Computed values

Compound & System & Theory & Remark & E$_{vac}$ − E$_{F}$ [eV] \\
\hline
ordered MoS$_{1.5}$Te$_{0.5}$ & vanadium incorporated on the Mo sublattice (next to 4 S and 2 Te) in a sheet, sublattice concentration 1/12 & PBEsol & doubtful & 5.91 \\